DFT results

crystal & symmetry & system & functional & mean atomic volume [Å³/atom] \\
\hline
InGa$_4$P$_2$N$_2$Sb & Cm, no. 8 & at 7.5 GPa & PBEsol & 17.1 \\